First-principles data

compound, space group, case, functional, result
CuAu-ordered Ga2PAs, P-4m2, -1% biaxial strain in the (001) plane, GFN1-xTB (tight binding), lowest zone-centre optic mode frequency (negative when imaginary) 74.30 cm-1
GeSi5, I-4m2, "biaxial ε_∥ = -0.5%, (110) plane", PET-MAD-S 1.6 (machine-learned potential), lowest zone-centre optic mode frequency (negative when imaginary) 121.6 cm-1
GeSi3, P3m1, -, r²SCAN, lowest zone-centre optic mode frequency (negative when imaginary) 93.08 cm-1
AlGaNP, R3m, 10 GPa, GGA-PBEsol, lowest zone-centre optic mode frequency (negative when imaginary) 105.3 cm-1
ErTiC4, Pmmm, -, PET-OMat-S (machine-learned potential), lowest zone-centre optic mode frequency (negative when imaginary) 83.66 cm-1
SnSi7, R3, -, GFN1-xTB (tight binding), lowest zone-centre optic mode frequency (negative when imaginary) 66.69 cm-1
In3Al2As3Bi2, R3m, -, PET-OMat-S (machine-learned potential), lowest zone-centre optic mode frequency (negative when imaginary) 22.93 cm-1
double perovskite InCuCs2Br6, -, -, GGA-PBE, lowest zone-centre optic mode frequency (negative when imaginary) -58.76 cm-1
NiPtFe, I4mm, -, PET-OMat-S (machine-learned potential), lowest zone-centre optic mode frequency (negative when imaginary) 151.6 cm-1
Mg10SSe8Te, Cm, -, PET-MAD-S 1.6 (machine-learned potential), lowest zone-centre optic mode frequency (negative when imaginary) 46.08 cm-1
HgCd3Se2Te2, Pmm2, -, PBE+D3, lowest zone-centre optic mode frequency (negative when imaginary) 16.67 cm-1
smithsonite (ZnCO3), R-3c, "-3.6% uniaxial strain along [0001], other dimensions held", PET-MAD-S 1.6 (machine-learned potential), lowest zone-centre optic mode frequency (negative when imaginary) 145.4 cm-1
Nb2VCN2, P-3m1, -, MACE-MPA-0 (machine-learned potential), lowest zone-centre optic mode frequency (negative when imaginary) 87.84 cm-1
Ti2SnO6, C222, -, rigid-ion Morse (force field), lowest zone-centre optic mode frequency (negative when imaginary) 19.43 cm-1
AlIn3P4, R3m, "biaxial ε_∥ = -2%, (0001) plane", GGA-PBEsol, lowest zone-centre optic mode frequency (negative when imaginary) 42.70 cm-1
TaNb2C3, R32, -, PET-MAD-S 1.6 (machine-learned potential), lowest zone-centre optic mode frequency (negative when imaginary) 153.5 cm-1
strontium cerate (SrCeO3), P3m1, -, MACE-MPA-0 (machine-learned potential), lowest zone-centre optic mode frequency (negative when imaginary) 101.7 cm-1
Zn2AsF, R3m, -, GGA-PBEsol, lowest zone-centre optic mode frequency (negative when imaginary) -64.44 cm-1
Al3Ga3P5As, P3m1, -, GFN1-xTB (tight binding), lowest zone-centre optic mode frequency (negative when imaginary) 42.62 cm-1
Sc5N4P, C2/m, -, PET-OMAD-S (machine-learned potential), lowest zone-centre optic mode frequency (negative when imaginary) 134.5 cm-1
Ca5OS4, I4/mmm, -, MACE-MPA-0 (machine-learned potential), lowest zone-centre optic mode frequency (negative when imaginary) -142.8 cm-1
SnPbO3, Amm2, -, LDA, lowest zone-centre optic mode frequency (negative when imaginary) -54.22 cm-1
4H-Ge, P63/mmc, -, r²SCAN, lowest zone-centre optic mode frequency (negative when imaginary) 51.52 cm-1
cubic cesium hexafluoroaluminate, -, "ε_[111] = +2%, uniaxial", r²SCAN, "lowest zone-centre optic mode frequency (negative when imaginary) -34.51 cm-1; average electronic part of the relative permittivity 2.205; n_avg (long-wavelength limit, mean over directions) 1.485; double refraction (n_e − n_o) -0.003"